Computed values

crystal, symmetry, functional, result
monoclinic Ca₂GaSbP, "P2₁/m, no. 11", r2SCAN+rVV10, Ga–P nearest-neighbor distance 2.28 Å; Ga–Sb nearest-neighbor distance 2.66 Å; Ca–P nearest-neighbor distance 2.79 Å
monoclinic MnAuSb₂, "Pm, no. 6", r2SCAN, Au–Sb nearest-neighbor distance 2.85 Å; Mn–Sb nearest-neighbor distance 2.86 Å